First-principles data

rev-vdW-DF2 gives the (11-20) surface of InGa3BP5 (R3m) (5.7 Å film) (remark: doubtful: the cells may differ in a second way, such as a distortion that only some of them made, so their differences needn't come from the stated change) a conduction band minimum below the vacuum level of 4.82 eV.
PBEsol gives the (11-20) surface of AlBAs2 (R3m) (3.7 Å film) a conduction band minimum below the vacuum level of 4.40 eV.
PBEsol predicts that the (001) surface of monoclinic NaSbS2 (C2/c) (14.2 Å film) has a conduction band minimum below the vacuum level of 4.19 eV.
r2SCAN+rVV10 predicts that the (100) surface of InNa4Br5 (No. 87) (14.4 Å film) has a conduction band minimum below the vacuum level of 1.83 eV.
HSE06 gives the (001) surface of perovskite scandium chromite (5.0 Å film) (remark: not the ground state) a conduction band minimum below the vacuum level of 3.05 eV.
HISS gives the (010) surface of Sn2STe (No. 26) (9.2 Å film) a conduction band minimum below the vacuum level of 4.05 eV.
HISS gives the (010) surface of Al2Ga2NP3 (No. 8) (9.1 Å film) a conduction band minimum below the vacuum level of 4.06 eV.
MS1 gives the (001) surface of indium dibromide (InBr2) (No. 52) (5.2 Å film) a conduction band minimum below the vacuum level of 3.37 eV.
HSE06 predicts that F_Cl in a sheet of CdClI (1 in 12) (remark: doubtful) has a conduction band minimum below the vacuum level of 3.24 eV.
HSE06 gives the (11-20) surface of SrBaCl4 (No. 166) (10.0 Å film) a conduction band minimum below the vacuum level of 1.20 eV.
r2SCAN+D3(BJ) gives the (100) surface of ZnMg3O4 (No. 44) (3.5 Å film) a conduction band minimum below the vacuum level of 2.52 eV.
PBEsol gives the (010) surface of ZnBeS2 (No. 26) (6.3 Å film) a conduction band minimum below the vacuum level of 2.96 eV.